First-principles data

Calculations on SrPb5Te6 in C2/m with AM05 yield a theoretical Eg of 1.14 eV.
With DFT-HSE06, we obtain for Co2AgCu in Cm (remark: doubtful: the cells may be in different spin or electronic states, so their differences needn't come from the stated change) a density of states within about 0.4 eV of the Fermi energy of 0.238 states/eV per atom, a degree of spin polarisation around EF of -4.66 % and a largest on-site spin moment of 2.221 Bohr magnetons.
Calculations on CrFe2Rh in I4/mmm with MACE-MPA-0 (machine-learned potential) yield a formation energy of 0.02 eV atom⁻¹.
Calculations on CS14 in R-3m (under 1 GPa pressure) with HSE06+D3 (remark: doubtful) yield an electron effective mass of 0.57 m_0.
With DFT-HSE06, we obtain for L10-ordered FeAu an atomic volume of 15.7 Å3/atom.
Calculations on Rb4NaAgLi2Te4 in I-42m with optB86b-vdW (remark: doubtful: it includes the strain energy of another functional's geometry) yield a formation energy of -0.97 eV atom⁻¹.
Calculations on Mn6ZnSnN2 in P4/mmm (+3% strain applied along the [100] axis) with DFT-PBEsol yield an atomic volume of 10.9 Å3/atom.
With DFT-HSE06, we obtain for Li2MgSiS4 in I-4 ((001) biaxial strain, ε = -1%) a (001) out-of-plane strain of 1.252 %.